{"compound": "paralstonite barium calcium carbonate", "system": "electron transport", "method": "r²SCAN + spin-orbit coupling", "Seebeck coefficient (1e+18 cm⁻³ doping, 900 K) [uV/K]": -641, "Seebeck coefficient (1e+19 cm⁻³ doping, 900 K) [uV/K]": -443, "Seebeck coefficient (1e+20 cm⁻³ doping, 900 K) [uV/K]": -248, "Seebeck coefficient (1e+21 cm⁻³ doping, 900 K) [uV/K]": -76}
{"compound": "Nb2Mg3O8", "space_group": "C2/m, No. 12", "system": "valence-band holes", "method": "HSE06 + spin-orbit coupling", "Seebeck coefficient (1e+18 cm⁻³ doping, 900 K) [uV/K]": 820, "Seebeck coefficient (1e+19 cm⁻³ doping, 900 K) [uV/K]": 622, "Seebeck coefficient (1e+20 cm⁻³ doping, 900 K) [uV/K]": 423, "Seebeck coefficient (1e+21 cm⁻³ doping, 900 K) [uV/K]": 221}